First-principles data

SrAu2In (P63/mmc) was studied in r2SCAN, where its interband ε2 (3 eV) equals 6.9 and its interband ε2 (5 eV) equals 4.6.
LiDyW2O8 (P2/c) was studied in HSE06 (remark: 4f levels left out), where its calculated least direct gap equals 5.22 eV, its calculated band gap with spin-orbit coupling equals 5.07 eV and its calculated least direct gap with spin-orbit coupling equals 5.18 eV.
lithium thiocyanate (Pnma, orthorhombic) was studied in r2SCAN, where its electrons per atom (filled shells, C 2p) equals 2.1, its band centre from the valence band top (filled shells, C 2p) equals -4.62 eV, its electrons per atom (filled shells, N 2p) equals 3.8, its band centre from the valence band top (filled shells, N 2p) equals -4.01 eV, its electrons per atom (filled shells, S 3p) equals 4.3 and its band centre from the valence band top (filled shells, S 3p) equals -2.51 eV.
Within r2SCAN, Al3Ni2Fe (P4/mmm, tetragonal) is found to have an absorption of a small sphere in water (400 to 700 nm) of 23 μm²/μm³ and an absorption of a small sphere in water (700 to 1350 nm) of 6.8 μm²/μm³.
PuHgPbBr6 (P312, trigonal) was studied in HSE06, where its calculated band gap equals 0.75 eV.
Within r2SCAN, CaSnP2O8 (P-3, trigonal) is found to have a hole mass (in the ab plane) of 5.0 m_e and a hole mass (along c) of 2.6 m_e.
GaRh5Sc2B2 (P4/mbm, tetragonal) was studied in r2SCAN, where its mean Bader charge (Sc) equals 1.65 e, its mean Bader charge (Rh) equals -0.69 e, its mean Bader charge (Ga) equals 0.40 e and its mean Bader charge (B) equals -0.12 e.
ZnTcF6 (P-31c) was studied in r2SCAN, where its distance to the next valence band of its spin equals 0.00 eV.
Within r2SCAN, RuSnLiO4 (Imma, orthorhombic) is found to have a resistivity times mean free path along worst axis of 337 ×10⁻¹⁶ Ω m² and a spin polarisation of current of -17 %.
NiAgIn (Cmcm) was studied in r2SCAN, where its nearest neighbours (Ni–In) equals 2.64 Å and its nearest neighbours (Ni–Ag) equals 2.74 Å.
AuPd15Hf4 (P4/mmm, tetragonal) was studied in r2SCAN, where its nearest neighbours (Hf–Pd) equals 2.71 Å, its nearest neighbours (Pd–Pd) equals 2.80 Å and its nearest neighbours (Pd–Au) equals 2.81 Å.
AlTi2N (R3m, rhombohedral) was studied in r2SCAN, where its permittivity at 633 nm (ε1) equals 3.7 and its permittivity at 633 nm (ε2) equals 17.
ZnRhV (P4/nmm, tetragonal) was studied in r2SCAN, where its permittivity at 633 nm (ε1) equals 2.0 and its permittivity at 633 nm (ε2) equals 38.
ScAgF4 (Cmmm, orthorhombic) was studied in r2SCAN, where its energy above hull equals 75 meV/atom, its cohesive energy equals 4.89 eV/atom and its density equals 4.09 g/cm³.
Within r2SCAN, PtV11 (Immm, orthorhombic) is found to have a colour CIELAB (L*) of 80, a colour CIELAB (a*) of 1, a colour CIELAB (b*) of 2 and a colour CIELAB (C*) of 3.
VBaF5 (C2/c, monoclinic) was studied in r2SCAN+U, where its volume equals 18.0 Å³/atom.
CuLaON (P4/nmm, tetragonal) was studied in r2SCAN, where its interband ε2 (3 eV) equals 7.3 and its interband ε2 (5 eV) equals 3.8.
Within r2SCAN, Mg2CuBaS4 (Cmcm, orthorhombic) (remark: metallic, and in good metals electrons carry most of the heat) is found to have a bulk over shear modulus of 2.35, a longitudinal sound speed of 5.13 km/s, a transverse sound speed of 2.68 km/s, a mean sound speed of 2.99 km/s, a Debye temperature of 325 K and a minimum lattice thermal conductivity of 0.77 W/(m K).
Within r2SCAN+U+rVV10, TiZnRbCl6 (C2, monoclinic) is found to have a largest spin moment within a sphere of 0.83 μB.
Co2Fe3Sb(PO4)6 (P1) was studied in r2SCAN+U, where its field gradient Vzz (Sb) equals 0.20 ×10²¹ V/m², its field gradient's asymmetry (Sb) equals 0.60, its quadrupole coupling size (Sb) equals 2.68 MHz and its highest NQR line (Sb) equals 0.757 MHz.
Within r2SCAN, BiRhSbO6 (P-31c) is found to have a field gradient Vzz (Bi) of -12.2 ×10²¹ V/m², a field gradient's asymmetry (Bi) of 0.00, a quadrupole coupling size (Bi) of 124 MHz, a highest NQR line (Bi) of 20.7 MHz, a field gradient Vzz (Rh) of -4.71 ×10²¹ V/m² and a field gradient's asymmetry (Rh) of 0.00.
VFeTe2 (P21/c, monoclinic) was studied in r2SCAN+rVV10, where its energy of formation equals -0.36 eV/atom.
ZrRb7P4 (Pmn21, orthorhombic) was studied in r2SCAN+rVV10, where its mean Bader charge (Rb) equals 0.72 e, its mean Bader charge (Zr) equals 1.73 e and its mean Bader charge (P) equals -1.70 e.
ReP2H8Br6 (Fm-3m, cubic) was studied in r2SCAN+rVV10, where its mean Bader basin volume (Re) equals 15.0 Å³, its mean Bader basin volume (P) equals 9.7 Å³, its mean Bader basin volume (H) equals 8.5 Å³ and its mean Bader basin volume (Br) equals 35.7 Å³.